Cd2SSe [P4/mmm], (110) surface, 5.5 Å film | PBEsol | ionization potential 5.30 eV
ZnGeN2 (11-20) surface [R3m], 8.0 Å film | PBEsol | average distance from each atom to its closest neighbor 1.846 Å | vertical distance between the film's topmost and bottommost nuclei 6.921 Å | closest atom–atom distance 1.742 Å
Ni2ZnGa intermetallic [P4/mmm], (110)-oriented surface, 4.0 Å film | PBEsol | average distance from each atom to its closest neighbor 2.467 Å | vertical distance between the film's topmost and bottommost nuclei 2.525 Å | closest atom–atom distance 2.465 Å
FeAl [Pm-3m], (110) surface, 10.2 Å film | PBE | specific surface energy 1.89 J m⁻²